Crystal & Space group & Case & Functional & Result \\
\hline
MgCa$_{2}$Li$_{4}$Si$_{2}$N$_{6}$ & C2/m & - & evGW@r2SCAN & computed widest gap near the Fermi level 5.251 eV; computed gap between filled and empty levels 5.251 eV \\
K2NiF4-type Ca$_{2}$SiO$_{4}$ & I4/mmm & antimony substitutional on silicon (Sb$_\text{Si}$), sublattice concentration 1/5 & PBE0 & computed widest gap near the Fermi level 3.435 eV; computed gap between filled and empty levels 1.816 eV; net spin moment of the cell 1 μB; largest spin moment on one atom 0.396 μB \\
BiSb$_{3}$S$_{3}$Te$_{3}$ & - & isolated sheet & PBEsol & computed widest gap near the Fermi level 0.544 eV; computed gap between filled and empty levels 0.544 eV \\
TiAg$_{4}$Te$_{4}$ & I$\bar{4}$2m & - & GAM & computed widest gap near the Fermi level 0.892 eV; computed gap between filled and empty levels 0.892 eV \\